Calculated properties

At the r²SCAN level, Ba3O9Sb2Zr [P3m1] shows an average volume per atom of 15.2 A^3/atom. At the r2SCAN+rVV10 level, PdPt3S4 [P42/m] shows a CBM effective mass of 0.71 m_e.